[AM05] NaAuZn2Sn [I4mm], on the lattice of SrAuZn2Sn: density of states N(E) averaged over approximately E_F ± 0.2 eV = 0.387 states/eV per atom
[r²SCAN+SOC] YCuBC [P4/nmm]: E_form = -0.48 eV atom⁻¹
[N12] zinc-blende CdSe [F-43m], -1.5% uniaxial strain along [110]: energy relative to the unstrained structure = 1.140 meV atom⁻¹, σ (uniaxial, tension positive) = -0.717 GPa
[r2SCAN] Bi4Se3O4 [Amm2]: volume = 19.8 Å3/atom